Simulation summary

Formula & Space group & System & Method & Remark & Activation energy for net-transport (non-tracer) diffusion of Re along the c axis at 300 °C [eV] & Base-10 logarithm of the net-transport diffusion coefficient of rhenium along [001], as distinct from its tracer value, in cm²/s at 100 °C & Base-10 logarithm of the net-transport diffusion coefficient of rhenium along [001], as distinct from its tracer value, in cm²/s at 300 °C & Base-10 logarithm of the net-transport diffusion coefficient of rhenium along [001], as distinct from its tracer value, in cm²/s at 400 °C \\
\hline
Re2Al & I4/mmm & 0.2 at.% excess Re & RPBE + transition-state theory with r2SCAN vibrations & the same calculation in r2SCAN missed its lab check on diffusion in compounds; a lower path may exist & 5.93 & -80.8 & -53.1 & -45.3 \\